Simulation summary

cubic lanthanum bismuth aluminum oxide (LaBiAl2O6) (space group Fm-3m, no. 225), at the lattice parameters of LaYAl2O6 by DFT (PBEsol) → bulk modulus B 234 GPa
cubic tin zirconium oxide (SnZrO3) (space group Pm-3m, no. 221), at p = 5 GPa by BLYP → bulk modulus B 168 GPa
orthorhombic Ag-Cu-Ni-Sn compound AgCuNiSn (space group Pmm2, no. 25) by PET-OMat-S (machine-learned potential) → bulk modulus B 109 GPa
trigonal Zn6S3Se2Te (space group P3m1, no. 156) by PET-MAD-S 1.6 (machine-learned potential) → bulk modulus B 64 GPa